Calculated properties

When monoclinic Ba₂BiTaO₆ is calculated with r2SCAN (remark: doubtful: it includes the strain energy of another functional's geometry), the E − E(Fm3̄m) is -14.49 meV atom⁻¹. When Ni₂CuSn intermetallic (P4/mmm, No. 123) is calculated with WC (remark: doubtful: it includes the strain energy of another functional's geometry), the E − E(Fm3̄m) is 17.26 meV atom⁻¹. We ran HSE06 on AuPF6 (C2/c) (remark: doubtful: it includes the strain energy of another functional's geometry) and found that its E − E(Fm3̄m) is -20.50 meV atom⁻¹. When ScPb₂TaO₆ (scandium lead tantalum oxide) (I4/m, No. 87) is calculated with LDA (remark: doubtful: it includes the strain energy of another functional's geometry), the E − E(Fm3̄m) is -23.01 meV atom⁻¹. When double perovskite Ba₂LuRuO₆ (initialized in the R3̄ phase) is calculated with MACE-MPA-0 (machine-learned potential) (remark: not the ground state), the E − E(Fm3̄m) is 0.00 meV atom⁻¹. We ran PBEsol on cubic K₃AlF₆ (relaxed from Immm) and found that its E − E(Fm3̄m) is 0.01 meV atom⁻¹. We ran MACE-MPA-0 (machine-learned potential) on anticotunnite Mg₂Ge and found that its E − E(Fm3̄m) is 60.41 meV atom⁻¹. We ran rSCAN on MnCu₂Ga intermetallic (P4/mmm, No. 123) (remark: not the ground state; doubtful: it includes the strain energy of another functional's geometry) and found that its E − E(Fm3̄m) is 46.30 meV atom⁻¹. When Cu₂Ge (copper germanide) (P6̄2m, No. 189) is calculated with HSE06 (remark: doubtful: it includes the strain energy of another functional's geometry), the E − E(Fm3̄m) is -16.77 meV atom⁻¹.